CuW9 in Cmmm | DFT (r2SCAN) | average DOS within approximately ±0.2 eV of the Fermi level 0.445 states/eV per atom
Ni2Pt3Ir5 in Cm, ordering with Cm symmetry, 52% of pairs unlike | DFT (r2SCAN) | average DOS within approximately ±0.2 eV of the Fermi level 1.069 states/eV per atom | spin polarization near EF -10.00 % | highest spin moment of any atom 0.948 Bohr magnetons
Sn6AgPd in R-3 | optPBE-vdW | average DOS within approximately ±0.2 eV of the Fermi level 0.456 states/eV per atom
Co2TiSc in P4/mmm | DFT (PBEsol) | average DOS within approximately ±0.2 eV of the Fermi level 0.722 states/eV per atom | mean Fermi velocity ⟨vF⟩ 3.126 10⁵ m/s | spin polarization near EF 12.23 % | highest spin moment of any atom 0.620 Bohr magnetons
GaNbHf2 in Cmcm | DFT (PBEsol) | average DOS within approximately ±0.2 eV of the Fermi level 0.807 states/eV per atom | VRH shear modulus G 52.96 GPa | modulus of elasticity (Hill average) 140.3 GPa | ν (Hill average) 0.325 | longitudinal sound velocity vl (polycrystalline) 4.176 km s⁻¹ | transverse wave speed cT in a polycrystalline solid 2.127 km s⁻¹
ZnPtHfMg in P42/mmc, biaxial ε∥ = +1.2%, (001) plane | r²SCAN+rVV10 | average DOS within approximately ±0.2 eV of the Fermi level 0.427 states/eV per atom | strain energy per atom 1.919 meV atom⁻¹ | average in-plane normal stress (+ tensile, − compressive) 1.214 GPa
NiCe in Cmcm, +0.5% [010] uniaxial strain | DFT (r2SCAN) | average DOS within approximately ±0.2 eV of the Fermi level 2.023 states/eV per atom | mean Fermi velocity ⟨vF⟩ 1.635 10⁵ m/s
Pt4ZrHfTi2La2 in C222 | HSEsol+SOC | average DOS within approximately ±0.2 eV of the Fermi level 0.611 states/eV per atom
PdIrLa in Imma, biaxial ε∥ = +1.5%, (001) plane | DFT (PBEsol) | average DOS within approximately ±0.2 eV of the Fermi level 0.642 states/eV per atom | strain energy per atom 4.172 meV atom⁻¹ | average in-plane normal stress (+ tensile, − compressive) 2.278 GPa
PdPt2La3Mg3 in P-62m, under biaxial strain of +1% in the (0001) plane, other dimensions fixed | SCAN | average DOS within approximately ±0.2 eV of the Fermi level 0.748 states/eV per atom
blue gold (In2Au) | AM05 | average DOS within approximately ±0.2 eV of the Fermi level 0.349 states/eV per atom | mean Fermi velocity ⟨vF⟩ 11.38 10⁵ m/s
TaZr4C5 in I4/m | AM05 | average DOS within approximately ±0.2 eV of the Fermi level 0.208 states/eV per atom
AlInScAg in Pmmm, -1.5% [010] uniaxial strain | DFT-LDA | average DOS within approximately ±0.2 eV of the Fermi level 0.542 states/eV per atom | mean Fermi velocity ⟨vF⟩ 6.037 10⁵ m/s
Pd4NiSe in C2/m | DFT (PBEsol) | average DOS within approximately ±0.2 eV of the Fermi level 0.890 states/eV per atom
CuIrC4 in Cmmm | r²SCAN+rVV10 | average DOS within approximately ±0.2 eV of the Fermi level 0.454 states/eV per atom
SnAu2Bi2 in P3m1 | OFR2 | average DOS within approximately ±0.2 eV of the Fermi level 0.557 states/eV per atom
Ti2LaBaC5 in P4/mmm | WC | average DOS within approximately ±0.2 eV of the Fermi level 0.457 states/eV per atom
Ta2MnSe4 in C2/m | DFT (r2SCAN) | average DOS within approximately ±0.2 eV of the Fermi level 0.341 states/eV per atom | spin polarization near EF 4.09 % | highest spin moment of any atom 4.199 Bohr magnetons
SrIr3Ga2 in P6/mmm, +2.25% shear strain between [1-100] and [11-20] | SG4 (remark: doubtful) | average DOS within approximately ±0.2 eV of the Fermi level 0.527 states/eV per atom
FeWS2Se2 in C2/m | HLE17 | average DOS within approximately ±0.2 eV of the Fermi level 0.569 states/eV per atom | spin polarization near EF -3.87 % | highest spin moment of any atom 3.151 Bohr magnetons
SnAu4K4Ge in C2, cell parameters taken from K4Au4SnPb | MS-PBEl | average DOS within approximately ±0.2 eV of the Fermi level 0.273 states/eV per atom
AlZr2C MAX phase in P63/mmc | DFT (PBEsol) | average DOS within approximately ±0.2 eV of the Fermi level 0.346 states/eV per atom | VRH shear modulus G 96.25 GPa | modulus of elasticity (Hill average) 232.3 GPa | C11 274.1 GPa | C12 67.96 GPa | C13 67.60 GPa
ReCrPb2O6 in Fm-3m | DFT (PBEsol) (remark: doubtful) | average DOS within approximately ±0.2 eV of the Fermi level 0.234 states/eV per atom | spin polarization near EF -98.37 % | highest spin moment of any atom 2.219 Bohr magnetons
K2NiCl4 in I4/mmm | DFT-LDA | average DOS within approximately ±0.2 eV of the Fermi level 0.242 states/eV per atom | spin polarization near EF 13.63 % | highest spin moment of any atom 0.350 Bohr magnetons